DFT results

crystal, space group, system, method, remark, axial hyperfine parameter b of ⁹¹Zr (defined by A∥ = a + 2b) [MHz]
monoclinic ZrO2, P21/c, "Ga on Zr's site next to N on O's site, charge -1, spin 1/2, on the O site with 3 Zr at a mean 2.09 Å, about C1 symmetry, nucleus: Zr with 6 O at 2.04 to 2.27 Å and 1 N at 2.20 Å, 2.2 Å from the atom with the most spin", DD-PBE0 on HSE06 geometries, this charge is never the stable one; the isotropic part lacks core polarization, -1.05